DFT results

Task: estimate the optB88-vdW result for a W-for-Si substitution (W_Si) in Hf5Si3 [No. 193] (1 in 12).
Answer: density of states within about 0.4 eV of the Fermi energy 0.564 states/eV per atom